Mg<sub>2</sub>SnTe<sub>3</sub> [Immm, orthorhombic] / DFT-PBE / mean atomic volume 28.9 A^3/atom
Sr<sub>2</sub>HfTiO<sub>6</sub> [Amm2, orthorhombic] / WC / enthalpy of formation -3.49 eV atom⁻¹
Lu<sub>2</sub>HgS<sub>4</sub> [Fd-3m, cubic] / HSE06@PBE / computed energy gap 1.31 eV
half-Heusler TiPtGe, under biaxial strain of +1.6% in the (001) plane / GLLB-SC / hole conductivity effective mass (directional harmonic mean) 0.615 m_0
HfZrSi2O8 [I-4m2] / MACE-MPA-0 (machine-learned potential) / mean atomic volume 11.2 A^3/atom
LiCaGa [P-6m2], on the lattice of LiCaSn / DFT-r2SCAN (remark: doubtful) / DOS near E<sub>F</sub> (about ±0.2 eV) 0.747 states/eV per atom
Ga3AlAsP2Sb [Amm2] / DFT-PBEsol / D<sub>calc</sub> 4.522 g/cm³ / average nearest-neighbor distance ⟨d<sub>NN</sub>⟩ 2.410 angstrom / unit-cell parameter a 8.027 angstrom / b 8.013 angstrom / lattice constant c 11.30 angstrom
TiSiO<sub>4</sub> [P2<sub>1</sub>/c, monoclinic] / DFT-PBEsol / electron effective mass m* 1.50 m_0